Formula	Theory	Remark	Result
Ti(0001) on a rock salt-structured MgO(001) substrate	r2SCAN+rVV10	this method failed a lab check: a work of adhesion's change between two substrates	work of interfacial separation per unit area 1.31 J m⁻²; adhesion work (no more than twice the surface energy of the metal) 1.31 J m⁻²; equilibrium contact angle 117 degrees
film of PbSe(111) [Fm-3m] on Mg4Nb2O9(0001) [P-3c1]	r2SCAN+rVV10	-	interface separation energy 0.78 J m⁻²; shortest film–substrate distance 2.59 angstrom; interfacial dipole 0.73 eV
film of AlSb(110) [F-43m] on GeO2(10-11) [P3121]	r2SCAN+rVV10	-	shortest film–substrate distance 1.74 angstrom
Ba0.5Pb0.5HfO3/CaZrO3 heterojunction (substrate: Sr0.5Ca0.5ZrO3(001))	a dielectric-dependent hybrid+SOC	-	valence band offset ΔEv (positive if lower in CaZrO3) 0.831 eV; computed bandgap of Ba0.5Pb0.5HfO3 4.020 eV; computed bandgap of CaZrO3 6.080 eV
Sc3Si5 on Si(111), with segregated P	r2SCAN with HSE06 band edges	this method failed its lab check	Schottky barrier to the conduction band 0.22 eV; Schottky barrier to the valence band 0.90 eV
GaAsP (P fraction 0.5)/In0.125Al0.6875Ga0.1875P heterojunction (substrate: GaAs0.5P0.5(110))	HSE06+SOC	-	conduction band offset ΔEc (positive if lower in GaAs0.5P0.5) -0.466 eV; valence band offset ΔEv (positive if lower in In0.125Al0.6875Ga0.1875P) 0.653 eV; computed bandgap of GaAs0.5P0.5 2.013 eV; computed bandgap of In0.125Al0.6875Ga0.1875P 2.199 eV
TaRu/SiGe(001)	r2SCAN meta-GGA	-	specific interface energy γi 0.31 J m⁻²
Gd3BiO3(20-1) [C2/m]/KSmS2(0001) [R-3m] interface	r2SCAN+rVV10 with HSE06 band edges	4f levels left out	valence band offset ΔEv (positive if lower in KSmS2) 0.56 eV; conduction band offset ΔEc (positive if lower in KSmS2) -1.91 eV